Calculated properties

La2Ag2SiZn (P3m1)
functional: PET-OMat-S (machine-learned potential)
remark: without LO-TO splitting
ω_max(Γ): 243 1/cm

La1 Si3 Ti1 (#194)
functional: PET-OMAD-S (machine-learned potential)
remark: without LO-TO splitting
ω_max(Γ): 453 1/cm

Si7C (P-4m2), -1.6% biaxial strain in the (110) plane
functional: DFT-r2SCAN
remark: without LO-TO splitting
ω_max(Γ): 595 1/cm

CsRhF6 (R-3)
functional: DFT-PBEsol
remark: without LO-TO splitting
ω_max(Γ): 631 1/cm